Computed values

formula, symmetry, functional, result
Y2Ir7, R-3m, r2SCAN, net spin moment 0.00 μ_B/atom
rhombohedral B3F13Li4, R3, PBE, volume per atom 12.7 Å³ per atom